Computed values

Q: What does DFT (r2SCAN) give for Si substituting for As in Pt5NiAs [Pmmm] (1 in 4) (remark: doubtful: the run may have ended in a false, metastable or unconverged electronic or spin state)?
A: The substitution energy is -1.71 eV.

Task: estimate the HSE12s result for the (11-20) surface of CaHfN2 [R-3m] (11.4 Å film).
Answer: calculated smallest direct gap 1.677 eV